Calculated properties

With r2SCAN meta-GGA, we obtain for Sc4Co7Ge6 in Im-3m, cubic a volumetric expansion from zero-point vibrations relative to the static lattice of 0.54 % of volume, a volume V at T = 300 K of 14.16 Å³/atom, a mass density at 300 K of 7.09 g cm⁻³, a bulk modulus without zero-point or thermal effects of 140 GPa, a bulk modulus K at T = 0 K of 137 GPa and a bulk modulus K at T = 300 K of 132 GPa.

Calculations on PrYbSe3 in Cmcm (at 300 K) with r2SCAN+rVV10 yield a 50% thermal conductivity accumulation frequency at 100 nm grain size of 57 cm-1 and a 90% thermal conductivity accumulation frequency at 100 nm grain size of 130 cm-1.

Calculations on rutile GeO2 with r2SCAN meta-GGA yield an explicit (electron-phonon) part of the temperature derivative of the energy gap at 300 K of -0.30 meV/K, a fixed-lattice el-ph contribution to ΔEg(ZPR) of -368 meV and a phonon-induced band gap shift at 300 K (fixed lattice, including zero-point motion) of -405 meV.

With r2SCAN with spin–orbit coupling, we obtain for holes in LaAg2BiS4 in P2/m (remark: The undoped crystal's own electrons and holes change the coefficient by 10 μV/K or more up to 10¹⁹ per cm³ at 900 K, and the second set's often at heavier doping and lower temperature too. Those values hang on the gap, and on giving electrons and holes the same relaxation time. r2SCAN usually makes a gap too narrow. HSE06 gives these bands a gap of 1.05 eV) a Seebeck coefficient at 600 K and a carrier concentration of 1e+18 cm⁻³ of 646 μV/K, a Seebeck coefficient at 600 K and a carrier concentration of 1e+19 cm⁻³ of 452 μV/K, a Seebeck coefficient at 600 K and a carrier concentration of 1e+20 cm⁻³ of 262 μV/K and a Seebeck coefficient at 600 K and a carrier concentration of 1e+21 cm⁻³ of 98 μV/K.

With r2SCAN meta-GGA, we obtain for NaLi3(NH2)4 in I-4, tetragonal a mean atomic volume of 8.9 Å³/atom.

Calculations on CaAu2 in Imma, orthorhombic with PBEsol with spin–orbit coupling yield an Eliashberg coupling constant λ of 0.27, a percentage of the electron-phonon coupling constant λ from the three lowest branches of 40 %, a critical temperature for superconductivity of 0.00 K, a superconducting critical temperature Tc (anisotropic calculation) of 0.00 K, an electronic specific heat coefficient γ including electron-phonon enhancement of 3.0 mJ/(K² mol of formula units) and a N_↑(EF) + N_↓(EF) of 0.33 per eV per atom.

With HSE06 with spin–orbit coupling, we obtain for electron carriers in SnTe2S6 in C2/m, monoclinic a Seebeck coefficient at 300 K and a carrier concentration of 1e+18 cm⁻³ of -376 μV/K, a Seebeck coefficient at 300 K and a carrier concentration of 1e+19 cm⁻³ of -189 μV/K, a Seebeck coefficient at 300 K and a carrier concentration of 1e+20 cm⁻³ of -71 μV/K and a Seebeck coefficient at 300 K and a carrier concentration of 1e+21 cm⁻³ of -34 μV/K.

With r2SCAN meta-GGA, we obtain for magnesite (MgCO3) (T = 600 K) a lattice contribution to the thermal conductivity parallel to a of 8.2 W/mK, a lattice thermal conductivity along the b axis of 8.2 W/mK and a κ_lat (c axis) of 8.0 W/mK.

With r2SCAN+rVV10, we obtain for CsMgBr3 in P63/mmc, hexagonal (T = 300 K) a cubic-to-harmonic force ratio in percent at classical thermal displacements of 24, a four-phonon percentage of the total scattering rate of heat-carrying phonons of 22 and a Wigner coherence term as a percentage of total κL of 11.

Calculations on electrons in LuCuS2 in P3m1 with r2SCAN with spin–orbit coupling yield a Seebeck coefficient at 300 K and a carrier concentration of 1e+18 cm⁻³ of -604 μV/K, a Seebeck coefficient at 300 K and a carrier concentration of 1e+19 cm⁻³ of -407 μV/K, a Seebeck coefficient at 300 K and a carrier concentration of 1e+20 cm⁻³ of -220 μV/K and a Seebeck coefficient at 300 K and a carrier concentration of 1e+21 cm⁻³ of -88 μV/K.

Calculations on TbP in Fm-3m, cubic with HSE06 hybrid DFT yield an intrinsic carrier concentration at 300 K of 2.3e+20 cm⁻³, an intrinsic carrier concentration at 600 K of 2.4e+20 cm⁻³ and an intrinsic carrier concentration at 900 K of 2.7e+20 cm⁻³.

Calculations on Ba2La3Si3O12F in P63/m, hexagonal (T = 300 K) with r2SCAN meta-GGA yield a phonon thermal conductivity of 2.6 W/mK, a κL (isotopically pure) of 2.6 W/mK, a κ_lat (grain size 100 nm) of 1.8 W/mK, a lattice contribution to the thermal diffusivity of 1.3 mm²/s, a volumetric heat capacity at constant volume of 2.06 MJ/(m³ K) and an anharmonic phonon linewidth as a percentage of phonon frequency (weighted by heat capacity) of 2.5.

Calculations on HfGeS4 in Cmc21, orthorhombic (T = 300 K) with r2SCAN+rVV10 yield a cubic-to-harmonic force ratio in percent at classical thermal displacements of 16, a four-phonon percentage of the total scattering rate of heat-carrying phonons of 5 and a Wigner coherence term as a percentage of total κL of 1.

Calculations on Sc3NiPt2In3 in P-62m, hexagonal with PBEsol with spin–orbit coupling yield a superconducting gap Δ of 0.11 meV, a London penetration depth λL of 68 nm, a coherence length in the superconducting state of 450 nm, an electronic specific heat coefficient γ including electron-phonon enhancement of 23 mJ/(K² mol of formula units), a N_↑(EF) + N_↓(EF) of 0.73 per eV per atom and an unscreened plasma energy ħω_pl of 3.5 eV.

With r2SCAN+rVV10, we obtain for Sr2CaSe3 in Immm, orthorhombic (T = 600 K) a 50% thermal conductivity accumulation frequency at 100 nm grain size of 77 cm-1 and a 90% thermal conductivity accumulation frequency at 100 nm grain size of 124 cm-1.

Calculations on Zn2CrN3 in Cmc21, orthorhombic (T = 600 K) with r2SCAN meta-GGA yield a frequency below which phonons contribute 50% of κL of 63 cm-1 and a frequency below which phonons contribute 90% of κL of 114 cm-1.